First-principles data

an O vacancy with added H and Cl near the interface of nitrided SiO2 on the polar faces of 4H-SiC, 0.9 Å into the amorphous SiO2 from interface 1, the Si face, (0001), of 4H-SiC against nitrided SiO2 by hybrid DFT (HSE06) (remark: one site in one model; shallow levels aren't counted) => q (stable for all E_F in the 4H-SiC gap) 0.00 e